Simulation summary

* W in Im-3m, free-standing 1.28 nm diameter [110] nanowire, 36 atoms per repeat: RPBE on rescaled r2SCAN geometries (remark: not checked against measurements) per-atom excess energy E_exc vs. bulk (0 K) 1.097 eV per atom, excess energy per unit nominal surface area at 0 K 3.46 J/m^2
* RhSi in Pnma, free-standing 0.62 nm diameter [001] nanowire, 14 atoms per repeat, as Rh7Si7: r2SCAN (remark: not checked against measurements) per-atom excess energy E_exc vs. bulk (0 K) 1.209 eV per atom, excess energy per unit nominal surface area at 0 K 2.19 J/m^2
* PtSi in Pnma, free-standing 1.19 nm thick (001) film, 16 atomic layers, both faces Si-terminated and cut 0.66 Å above the next Pt layer: PBEsol on rescaled r2SCAN geometries (remark: not checked against measurements) per-atom excess energy E_exc vs. bulk (0 K) 0.270 eV per atom, excess energy per unit nominal surface area at 0 K 1.72 J/m^2
* MoP in #187, freestanding (0001) thin film (t = 1.75 nm), 11 atomic layers, symmetric Mo termination: r2SCAN (remark: not checked against measurements) energy per atom relative to the bulk crystal at 0 K (excess atoms referenced to Mo metal) 0.341 eV per atom, surface energy per nominal area at 0 K (excess atoms referenced to Mo metal) 3.31 J/m^2
* Al2Cu in #140, freestanding (100) thin film (t = 0.5 nm), 5-atomic-layer slab with two Al-terminated surfaces, each cleaved 1.09 Å above the underlying Al layer: RPBE on rescaled r2SCAN geometries (remark: not checked against measurements) energy per atom relative to the bulk crystal at 0 K (excess atoms referenced to Al metal) 0.425 eV per atom, surface energy per nominal area at 0 K (excess atoms referenced to Al metal) 1.14 J/m^2
* NiSi in #62, isolated [001] wire in vacuum, 1.26 nm in diameter,, wire stoichiometry Ni29Si29, 58 atoms in the 1D unit cell: RPBE on rescaled r2SCAN geometries (remark: not checked against measurements; partly reconstructed from the ideal cut) per-atom excess energy E_exc vs. bulk (0 K) 0.398 eV per atom, excess energy per unit nominal surface area at 0 K 1.63 J/m^2
* Mo2N in #141, freestanding (101) thin film (t = 0.75 nm), 12-layer slab, Mo-terminated on both sides, surface layer 0.94 Å above the next Mo/N layer before relaxation: r2SCAN (remark: not checked against measurements) per-atom excess energy E_exc vs. bulk (0 K) 0.579 eV per atom, excess energy per unit nominal surface area at 0 K 2.91 J/m^2
* MoSi2 in #139, freestanding (001) thin film (t = 1.95 nm), 15-atomic-layer slab, Si-terminated on both sides, unrelaxed spacing of 1.29 Å to the subsurface Mo layer: RPBE on rescaled r2SCAN geometries (remark: not checked against measurements) per-atom excess energy E_exc vs. bulk (0 K) 0.188 eV per atom, excess energy per unit nominal surface area at 0 K 2.17 J/m^2
* AlTi in #123, freestanding (110) thin film (t = 0.42 nm), 3 atomic monolayers, Al termination top and bottom, 4-atom cell indexing: RPBE on rescaled r2SCAN geometries (remark: not checked against measurements) energy per atom relative to the bulk crystal at 0 K (excess atoms referenced to Al metal) 0.558 eV per atom, surface energy per nominal area at 0 K (excess atoms referenced to Al metal) 1.15 J/m^2
* Ir in #225, isolated [100] wire in vacuum, 0.43 nm in diameter,, 4-atom repeat unit: PBEsol on rescaled r2SCAN geometries (remark: not checked against measurements) per-atom excess energy E_exc vs. bulk (0 K) 3.130 eV per atom, excess energy per unit nominal surface area at 0 K 3.85 J/m^2
* Al in #225, isolated [110] wire in vacuum, 1.47 nm in diameter,, 30-atom repeat unit: r2SCAN (remark: not checked against measurements) per-atom excess energy E_exc vs. bulk (0 K) 0.289 eV per atom, excess energy per unit nominal surface area at 0 K 1.07 J/m^2
* Rh in #225, isolated [110] wire in vacuum, 0.96 nm in diameter,, 14-atom repeat unit: RPBE on rescaled r2SCAN geometries (remark: not checked against measurements) per-atom excess energy E_exc vs. bulk (0 K) 0.771 eV per atom, excess energy per unit nominal surface area at 0 K 2.09 J/m^2
* Pd2Si in #189, isolated [2-1-10] wire in vacuum, 0.47 nm in diameter,, wire stoichiometry Pd5Si3, 8 atoms in the 1D unit cell: RPBE on rescaled r2SCAN geometries (remark: not checked against measurements; partly reconstructed from the ideal cut) E − E_bulk per atom (0 K, μ of excess atoms set to that of diamond-cubic Si) 1.010 eV per atom, excess energy per unit nominal surface area at 0 K with diamond-structure silicon as the reference for surplus atoms 1.31 J/m^2
* Mo in #229, freestanding (100) thin film (t = 1.73 nm), 11 monolayers: PBEsol on rescaled r2SCAN geometries (remark: not checked against measurements) per-atom excess energy E_exc vs. bulk (0 K) 0.397 eV per atom, excess energy per unit nominal surface area at 0 K 3.57 J/m^2
* Al3Ti in #139, isolated [100] wire in vacuum, 0.65 nm in diameter,, D022 structure, 8 atoms per repeat, as Al6Ti2: PBEsol on rescaled r2SCAN geometries (remark: not checked against measurements) per-atom excess energy E_exc vs. bulk (0 K) 1.276 eV per atom, excess energy per unit nominal surface area at 0 K 2.11 J/m^2
* Nb in #229, isolated [111] wire in vacuum, 0.75 nm in diameter,, 7-atom repeat unit: r2SCAN (remark: not checked against measurements; magnetic here, unlike the bulk, perhaps spuriously) per-atom excess energy E_exc vs. bulk (0 K) 1.450 eV per atom, excess energy per unit nominal surface area at 0 K 2.39 J/m^2